DFT results

According to r2SCAN, AlZn7Pt48Ni7La (F-43m, No. 216) has an E_f of -0.3 eV atom⁻¹. According to r2SCAN, PdTe3 (R-3m, No. 166) has a magnetic moment of 0.0 μ_B/atom. At the r2SCAN level, WHfZn2Mg2La2O12 (P2/c, No. 13) shows a volume of 12 Å³ per atom. According to r2SCAN, ReVSi4 (C2/m, No. 12) has an E_f of -0.4 eV atom⁻¹. At the r²SCAN+rVV10 level, Y18CsN18 (Cmmm, No. 65) (no spin) shows a volume of 17 Å³ per atom. According to r2SCAN, GeW2Se4S (P3m1, No. 156) has a ρ_calc of 7.28 g/cc, a formation energy with respect to competing phases of 70 meV per atom and an energy of cohesion of 4.61 eV atom⁻¹. At the r2SCAN level, a TaCaN2(10-14) slab (R-3m, No. 166) shows a work function Φ of 1.9 eV. At the r²SCAN+rVV10 level, V2Mn3O10 (C2/m, No. 12) shows a calculated direct gap Eg^dir of 0.88 eV. According to r2SCAN, Ba2Au2Si (Cmcm) has a ρ_calc of 7.73 g/cc, a formation energy with respect to competing phases of 57 meV per atom, an energy of cohesion of 3.80 eV atom⁻¹ and a DOS at EF of 0.28 per eV per atom. According to r2SCAN, SnNi3N (Pm-3m, No. 221) has a ρ_calc of 8.87 g/cc, an energy of cohesion of 4.41 eV atom⁻¹ and a DOS at EF of 0.727 per eV per atom. At the r2SCAN level, Sn7O8 (F-43m) shows a volume of 21 Å³ per atom. According to r2SCAN, Zn8Au24Th4Ba11Cs (Cmmm, No. 65) has a ρ_calc of 9.99 g/cc, a formation energy with respect to competing phases of 25 meV per atom, an energy of cohesion of 3.60 eV atom⁻¹ and a DOS at EF of 0.58 per eV per atom. At the revTPSS level, H in an interstitial position in NbGeAs (P4/nmm, No. 129) (remark: in a cell of 12 atoms) shows an Eb of one added H atom of -1.36 eV and a change in cell volume induced by one extra hydrogen atom of 3.8 Å3. At the r2SCAN level, Ir7Y3Si4 (C2/m, No. 12) shows a magnetic moment of 0.0 μ_B/atom. According to r2SCAN, a Ca2B2S5(100) slab (C2/c, No. 15) has a VBM depth below vacuum of 5.7 eV. According to r²SCAN+U, Ba6Mo5O24As (P-1, No. 2) (remark: the magnetic order is undecided) has a largest atomic magnetic moment of 0.46 μB, a saturation magnetization of 0.02 T and a FM stabilisation energy against the most favourable competing order of 0.0 meV per magnetic atom. At the HSEsol level, Mg27TeSe26 (F-43m, No. 216) shows a calculated bandgap of 3.3 eV. At the r2SCAN level, Hg4Pd5La (Cmmm, No. 65) shows a magnetic moment of 0.0 μ_B/atom. According to r2SCAN, Nb2TaB6 (P6/mmm, No. 191) has a volume of 9 Å³ per atom. At the r2SCAN level, MoCu2O4 (I-4, No. 82) shows a magnetic moment of 0.0 μ_B/atom. At the r2SCAN level, Ta19O20 (Cmmm, No. 65) shows a volume of 12 Å³ per atom. According to r2SCAN, MoBa2O5 (Pnma, No. 62) has an E_f of -2.8 eV atom⁻¹. According to HSE06, SrCaTiGeO6 (I-4) has a calculated direct gap Eg^dir of 4.64 eV, a calculated band gap including spin-orbit coupling of 4.63 eV, a ρ_calc of 5.17 g/cc and a formation energy with respect to competing phases of 49 meV per atom. At the r2SCAN level, an Al3Ga5PdO14(40-3) slab (Cm, No. 8) (remark: may be polar) shows an E_surf of 1.4 J m-2.